Calculated properties

Q: What does DD-r²SCANH give for alpha-sodium aluminate?
A: The theoretical band gap is 9.10 eV.

Q: What does DFT-r2SCAN give for monoclinic CrThS₃ (space group No. 11)?
A: The net magnetic moment is 0.00 μB per atom.